DFT results

According to MACE-MPA-0 (machine-learned potential), Fe₂Co₂Pd₃ (space group R3m) ((0001)-plane biaxial strain: +2.4%) has an average volume per atom of 14 Å³ per atom.

At the PET-OMat-S (machine-learned potential) level, CaScAl₆ (space group P4/mmm) ((001)-plane biaxial strain: +3%) shows an average volume per atom of 19 Å³ per atom.

At the r2SCAN level, HgCu₅ (space group P6̄2m) shows an average volume per atom of 13 Å³ per atom.

According to r²SCAN+SOC, SrCu₂GeSb₂ (space group P3̄m1) ((0001)-plane biaxial strain: +1%) has an average volume per atom of 23 Å³ per atom.

According to PET-OMat-S (machine-learned potential), Zn₂Co (space group C2/m) has an average volume per atom of 13 Å³ per atom.

According to GFN1-xTB (tight binding), Mo6AgSe8 (space group R-3) has an average volume per atom of 22 Å³ per atom.

According to r2SCAN, Pt₄CoCuAl₆ (space group I4/mmm) ((001)-plane biaxial strain: +1%) has an average volume per atom of 14 Å³ per atom.

According to PBEsol, Ga7N2As3Sb2 (space group R3m) (at 1 GPa) has an average volume per atom of 21 Å³ per atom.